Task: estimate the r2SCAN+rVV10 result for a vacuum-separated HfO₂ (110) slab containing 8 cation planes and constructed from the non-centrosymmetric orthorhombic structure (space group Pca2_1) (peroxide-type oxygen adsorption on both sides, 3 O per side per 36 Å² cell, polar c-axis) (remark: not checked against measurements; the k-mesh can miss a band edge).
Answer: bulk-based electron affinity of the surface with the higher vacuum level 3.70 eV and electron affinity from the bulk CBM at the surface with the lower vacuum level 3.25 eV

Q: What does one-shot HSE06 on r2SCAN+rVV10 orbitals and geometries give for a free-standing (100) film of 6 cation layers cut from antipolar orthorhombic (Pbca) ZrO2 (indexed on a 10.1 × 5.3 × 5.1 Å cell, bare) (remark: not checked against measurements; the k-mesh can miss a band edge)?
A: The electron affinity from the bulk CBM, averaged over both surfaces is 2.95 eV.